{"compound": "amorphous SiO_x (x = 1.5) in a supercell of composition Si44O66", "system": "one He atom, at one cell's bottleneck, in a ring of 7 Si and 6 O atoms, centred 2.16 Å from the nearest atom of the undisturbed glass, closest contact He to O 2.34 Å", "method": "r2SCAN+rVV10", "remark": "the glass is a bond-switching model", "length of the hop over the barrier [Å]": 5.6, "largest net move of an atom of the glass in the hop over the barrier [Å]": 0.0, "barrier of that single hop from its shallower side (at coarser settings) [eV]": 0.29, "barrier of that single hop from its deeper side (at coarser settings) [eV]": 0.35}
{"compound": "Nb2O5 with an amorphous structure", "system": "one N2 molecule, at one cell's bottleneck, in a ring of 6 Nb and 6 O atoms, centred 1.72 Å from the nearest atom of the undisturbed glass, closest contact N to O 2.41 Å", "method": "r2SCAN+rVV10", "remark": "a learned potential made the glass", "length of the hop over the barrier [Å]": 4.2, "largest net move of an atom of the glass in the hop over the barrier [Å]": 1.4, "barrier of that single hop from its shallower side (at coarser settings) [eV]": 0.45, "barrier of that single hop from its deeper side (at coarser settings) [eV]": 1.70}
{"compound": "SnO2 with an amorphous structure", "system": "one He atom, at one cell's bottleneck, in a ring of 4 Sn and 4 O atoms, centred 1.56 Å from the nearest atom of the undisturbed glass, closest contacts He to O 1.96 Å and He to O 2.04 Å", "method": "r2SCAN+rVV10", "remark": "a learned potential made the glass", "length of the hop over the barrier [Å]": 6.9, "largest net move of an atom of the glass in the hop over the barrier [Å]": 0.2, "barrier of that single hop from its shallower side (at coarser settings) [eV]": 1.24, "barrier of that single hop from its deeper side (at coarser settings) [eV]": 1.28}
{"compound": "As2Se3 with an amorphous structure", "system": "one NH3 molecule, at the bottleneck of one simulation cell, centered 2.27 Å from the nearest atom of the unperturbed glass, shortest guest–host contact H···Se 2.64 Å", "method": "r2SCAN+rVV10", "remark": "a learned potential made the glass; a lower path may be missing", "length of the hop over the barrier [Å]": 2.1, "largest net move of an atom of the glass in the hop over the barrier [Å]": 1.2, "barrier of that single hop from its shallower side (at coarser settings) [eV]": 0.20, "barrier of that single hop from its deeper side (at coarser settings) [eV]": 0.31}
{"compound": "a-SiBCN (8 at.% H, Si28B24N54C8H10 supercell)", "system": "one Xe atom, at one cell's bottleneck, in a ring of 4 Si, 4 B, 2 C and 6 N atoms, centred 1.2 Å from the nearest atom of the undisturbed glass, closest contact Xe to H 2.65 Å", "method": "r2SCAN+rVV10", "remark": "the glass is a bond-switching model; bonds of the glass change", "length of the hop over the barrier [Å]": 5.5, "largest net move of an atom of the glass in the hop over the barrier [Å]": 1.6, "barrier of that single hop from its shallower side (at coarser settings) [eV]": 0.27, "barrier of that single hop from its deeper side (at coarser settings) [eV]": 3.05}
{"compound": "La2Si2O7 with an amorphous structure", "system": "one H2O molecule, at one cell's bottleneck, in a ring of 2 La, 4 Si and 6 O atoms, centred 1.7 Å from the nearest atom of the undisturbed glass, closest contact H to O 1.52 Å", "method": "r2SCAN+rVV10", "remark": "a learned potential made the glass; for the intact gas, which may also react with the glass; a lower path may be missing", "length of the hop over the barrier [Å]": 3.9, "largest net move of an atom of the glass in the hop over the barrier [Å]": 1.1, "barrier of that single hop from its shallower side (at coarser settings) [eV]": 0.86, "barrier of that single hop from its deeper side (at coarser settings) [eV]": 1.84}
{"compound": "amorphous GeS2", "system": "one Kr atom, at one cell's bottleneck, centred 2.32 Å from the nearest atom of the undisturbed glass, closest contact Kr to S 3.10 Å", "method": "r2SCAN+rVV10", "remark": "a learned potential made the glass", "length of the hop over the barrier [Å]": 5.0, "largest net move of an atom of the glass in the hop over the barrier [Å]": 1.4, "barrier of that single hop from its shallower side (at coarser settings) [eV]": 0.40, "barrier of that single hop from its deeper side (at coarser settings) [eV]": 0.40}
{"compound": "WO3 with an amorphous structure", "system": "one He atom, at the bottleneck of one simulation cell, centered 3.65 Å from the nearest atom of the unperturbed glass, shortest guest–host contact He···O 3.64 Å", "method": "r2SCAN+rVV10", "remark": "a learned potential made the glass; its cells are open ones, with large voids; the top is approximate, as no saddle converged", "length of the hop over the barrier [Å]": 1.2, "largest net move of an atom of the glass in the hop over the barrier [Å]": 0.0, "barrier of that single hop from its shallower side (at coarser settings) [eV]": 0.00, "barrier of that single hop from its deeper side (at coarser settings) [eV]": 0.00}
{"compound": "Ta2O5 with an amorphous structure", "system": "one Ne atom, at one cell's bottleneck, in a ring of 5 Ta and 5 O atoms, centred 1.49 Å from the nearest atom of the undisturbed glass, closest contact Ne to O 2.24 Å", "method": "r2SCAN+rVV10", "remark": "a learned potential made the glass; bonds of the glass change; the barrier is only a lower bound for its path; the top is approximate, as no saddle converged", "length of the hop over the barrier [Å]": 3.8, "largest net move of an atom of the glass in the hop over the barrier [Å]": 0.8, "barrier of that single hop from its shallower side (at coarser settings) [eV]": 0.09, "barrier of that single hop from its deeper side (at coarser settings) [eV]": 1.50}
{"compound": "amorphous TiO2", "system": "one triplet O2 molecule, at one cell's bottleneck, in a ring of 6 Ti and 6 O atoms, centred 1.53 Å from the nearest atom of the undisturbed glass, closest contact O to O 2.27 Å", "method": "r2SCAN+rVV10", "remark": "a learned potential made the glass; bonds of the glass change; the search can miss sites where the gas takes an electron or reacts; a lower path may be missing", "length of the hop over the barrier [Å]": 2.1, "largest net move of an atom of the glass in the hop over the barrier [Å]": 2.2, "barrier of that single hop from its shallower side (at coarser settings) [eV]": 0.47, "barrier of that single hop from its deeper side (at coarser settings) [eV]": 1.08}
{"compound": "amorphous SiOₓ with x = 1.75 (modelled as Si40O70)", "system": "one NH3 molecule, at one cell's bottleneck, in a ring of 8 Si and 8 O atoms, centred 2.12 Å from the nearest atom of the undisturbed glass, closest contact H to O 2.26 Å", "method": "r2SCAN+rVV10", "remark": "the glass is a bond-switching model", "length of the hop over the barrier [Å]": 2.6, "largest net move of an atom of the glass in the hop over the barrier [Å]": 0.7, "barrier of that single hop from its shallower side (at coarser settings) [eV]": 0.10, "barrier of that single hop from its deeper side (at coarser settings) [eV]": 1.12}
{"compound": "LaAlO3 with an amorphous structure", "system": "one H2 molecule, at one cell's bottleneck, in a ring of 2 Al, 2 La and 4 O atoms, centred 1.13 Å from the nearest atom of the undisturbed glass, closest contact H to O 1.87 Å", "method": "r2SCAN+rVV10", "remark": "a learned potential made the glass; bonds of the glass change; for the intact gas, which may also react with the glass", "length of the hop over the barrier [Å]": 4.5, "largest net move of an atom of the glass in the hop over the barrier [Å]": 0.3, "barrier of that single hop from its shallower side (at coarser settings) [eV]": 0.59, "barrier of that single hop from its deeper side (at coarser settings) [eV]": 1.21}
{"compound": "amorphous hydrogenated silicon-rich nitride (SiN:H) with 13 atomic percent hydrogen (simulation cell Si52N56H16)", "system": "one NH3 molecule, one amorphous cell, at the diffusion path's bottleneck, nearest atom 1.57 Å from its center in the gas-free matrix, minimum penetrant–matrix distance H–H 1.31 Å", "method": "r2SCAN+rVV10", "remark": "the glass is a bond-switching model; bonds of the glass change; for the intact gas, which may also react with the glass; the gas only turns or shifts at the saddle; a lower path may be missing", "length of the hop over the barrier [Å]": 0.0, "largest net move of an atom of the glass in the hop over the barrier [Å]": 0.0, "barrier of that single hop from its shallower side (at coarser settings) [eV]": 0.33, "barrier of that single hop from its deeper side (at coarser settings) [eV]": 0.33}
{"compound": "Na2Si2O5 with an amorphous structure", "system": "one triplet O2 molecule, at one cell's bottleneck, in a ring of 3 Na, 3 Si and 6 O atoms, centred 1.8 Å from the nearest atom of the undisturbed glass, closest contact O to Na 2.35 Å", "method": "r2SCAN+rVV10", "remark": "a learned potential made the glass; bonds of the glass change; the search can miss sites where the gas takes an electron or reacts; one of the path's saddles is unconfirmed, so the barrier may be too low", "length of the hop over the barrier [Å]": 5.0, "largest net move of an atom of the glass in the hop over the barrier [Å]": 0.3, "barrier of that single hop from its shallower side (at coarser settings) [eV]": 0.64, "barrier of that single hop from its deeper side (at coarser settings) [eV]": 0.85}
{"compound": "Sc2O3 with an amorphous structure", "system": "one Ne atom, at one cell's bottleneck, in a ring of 3 Sc and 3 O atoms, centred 1.8 Å from the nearest atom of the undisturbed glass, closest contact Ne to O 2.15 Å", "method": "r2SCAN+rVV10", "remark": "a learned potential made the glass", "length of the hop over the barrier [Å]": 3.6, "largest net move of an atom of the glass in the hop over the barrier [Å]": 0.3, "barrier of that single hop from its shallower side (at coarser settings) [eV]": 1.45, "barrier of that single hop from its deeper side (at coarser settings) [eV]": 1.66}
{"compound": "MgAl2O4 with an amorphous structure", "system": "one triplet O2 molecule, at one cell's bottleneck, in a ring of 4 Al, 1 Mg and 5 O atoms, centred 1.93 Å from the nearest atom of the undisturbed glass, closest contact O to Al 2.22 Å", "method": "r2SCAN+rVV10", "remark": "a learned potential made the glass; bonds of the glass change; the search can miss sites where the gas takes an electron or reacts; for the intact gas, which may also react with the glass; the gas is partly an ion, which semilocal DFT favours; some of the gas's spin passes to the glass; one of the path's saddles is unconfirmed, so the barrier may be too low; a lower path may be missing", "length of the hop over the barrier [Å]": 1.9, "largest net move of an atom of the glass in the hop over the barrier [Å]": 0.6, "barrier of that single hop from its shallower side (at coarser settings) [eV]": 0.98, "barrier of that single hop from its deeper side (at coarser settings) [eV]": 1.17}
{"compound": "amorphous organosilicate dielectric (SiCOH) with a CH2 bridge fraction of 0.25 (model composition Si32C16O48H32)", "system": "one HF molecule, at one cell's bottleneck, in a ring of 8 Si, 2 C and 6 O atoms, centred 2.17 Å from the nearest atom of the undisturbed glass, closest contact H to O 1.57 Å", "method": "r2SCAN+rVV10", "remark": "the glass is a bond-switching model", "length of the hop over the barrier [Å]": 4.1, "largest net move of an atom of the glass in the hop over the barrier [Å]": 0.1, "barrier of that single hop from its shallower side (at coarser settings) [eV]": 0.47, "barrier of that single hop from its deeper side (at coarser settings) [eV]": 0.47}